compound & symmetry & system & experiment & method & remark & calculated widest gap near the Fermi level [eV] & calculated gap between filled and empty levels [eV] \\
\hline
Ga$_7$NP$_3$As$_3$ & Cm & - & - & PBE0 & - & 0.619 & 0.619 \\
Al$_6$BAs$_7$ & R3m & $\mathrm{Si_{B}}$ center, 1 in 4 & - & HSE06 & - & 0.486 & 0.000 \\
Cd$_2$SnO$_4$ & Pbam & $\mathrm{Pt_{Cd}}$ center, 1 in 8 & - & evGW0@r2SCAN & - & 1.393 & 1.393 \\
beta-Bi$_2$Ti$_4$O$_{11}$ & - & $\mathrm{As_{Bi}}$ center, 1 in 6 & undoped Bi2Ti4O11 (monoclinic, C2/c): optical gap = 3.24 eV (powder, UV-Vis diffuse reflectance) & HSE06 & - & 3.590 & 3.590 \\
RbKAlF$_5$ & Pmmm & $\mathrm{Cl_{F}}$ center (2-fold site), 1 in 20 & - & LC-ωPBE & - & 12.81 & 12.81 \\
SrBeAsH & P4/nmm & neutral $\mathrm{H_{i}}$ center, 32-atom cell & - & r2SCAN & - & 1.362 & 0.000 \\
Al$_5$Sb$_3$Te$_3$ & Pm & - & - & HSE06 & - & 1.477 & 1.477 \\
In$_5$AlNP$_5$ & Cm & neutral $\mathrm{V_{In}}$ center (site 1 of 5), 24-atom cell & - & r2SCAN & doubtful: the moment doesn't fit the electron count, so bands are partly filled on this k-mesh & 0.251 & 0.000 \\